Computed values

Calculations on the aqueous cleavage of the Si-O bond of Si(OSi(OH)3)(OH)2-OSi(OH)3 (a cluster model of SiO2) by OH⁻ (3 further explicit waters, etchant at 1 mol/L, associative path) with ωB97M-V/SMD//B3LYP-D4 (remark: this method missed its lab check) yield a Gibbs energy of the reactant complex relative to the separated reactants (25 °C) of -41.6 kJ/mol, a Gibbs energy of the first transition state relative to the separated reactants (Si-O forms and H transfer, 25 °C) of 7.8 kJ/mol, a Gibbs energy of the intermediate relative to the separated reactants (adduct, 25 °C) of -10.3 kJ/mol, a Gibbs energy of the second transition state relative to the separated reactants (Si-O breaks, 25 °C) of 9.3 kJ/mol and a Gibbs energy of the product complex relative to the separated reactants (25 °C) of -25.9 kJ/mol.